{"compound": "hexagonal V2AlAs3", "space_group": "P6_3mc, hexagonal", "method": "r2SCAN+rVV10", "E_f [eV atom⁻¹]": -0.39}
{"compound": "orthorhombic KCeCl3", "space_group": "Pnma, orthorhombic", "method": "r2SCAN+U", "remark": "the magnetic order is undecided", "maximum magnetic moment on an individual atom [μ_B]": 1.48, "J_s [T]": 0.15, "min(E_non-FM) − E_FM [meV per magnetic atom]": 1}